Computed values

SrCaB5O9Cl·H2O (P1, triclinic); r2SCAN; Raman shift of the strongest line 3490 1/cm; area percentage of the strongest Raman peak 20; Raman scattering efficiency of the most intense mode 21 ×10⁻⁹ per cm per sr; Raman efficiency (total) 110 ×10⁻⁹ per cm per sr; orientationally averaged clamped-ion permittivity 2.76
Zn5SeS4 (P3m1, trigonal), temp. 600 K; r2SCAN; percentage ratio of third-order to harmonic forces under classical thermal sampling 29; four-phonon percentage of the total scattering rate of heat-carrying phonons 23